[r2SCAN] TlPdF₃ in Pm3̄m, #221: largest site-resolved magnetic moment = 1.46 μ_B, saturation magnetization = 0.29 T
[r²SCAN+U] NbVO3(OH) in Cc: largest site-resolved magnetic moment = 2.06 μ_B, saturation magnetization = 0.49 T, lowest energy among non-FM spin configurations, referenced to FM = 3 meV per magnetic atom
[r2SCAN] perovskite CaTcO₃: largest site-resolved magnetic moment = 1.53 μ_B, saturation magnetization = 0.00 T, lowest energy among non-FM spin configurations, referenced to FM = -241.1 meV per magnetic atom
[r²SCAN+U] Ba3CuCoVO8 in Cm: largest site-resolved magnetic moment = 2.62 μ_B, saturation magnetization = 0.16 T, lowest energy among non-FM spin configurations, referenced to FM = 69 meV per magnetic atom
[r²SCAN+U] La₆Ni₄O₁₃ in Amm2, #38: largest site-resolved magnetic moment = 1.60 μ_B, saturation magnetization = 0.00 T, lowest energy among non-FM spin configurations, referenced to FM = -106 meV per magnetic atom
[r2SCAN] NaY2C in P-3m1: largest site-resolved magnetic moment = 0.09 μ_B, saturation magnetization = 0.09 T, abs(P(EF)) = 21 %, lowest energy among non-FM spin configurations, referenced to FM = 13 meV per magnetic atom
[r2SCAN] Sr₇Mn₂O₁₀ in R3̄m, #166: largest site-resolved magnetic moment = 3.03 μ_B, saturation magnetization = 0.00 T
[r2SCAN] Sc₄MgZrSi₄ in P4/m, #83: largest site-resolved magnetic moment = 0.25 μ_B, saturation magnetization = 0.07 T, abs(P(EF)) = 0.0 %, lowest energy among non-FM spin configurations, referenced to FM = 15 meV per magnetic atom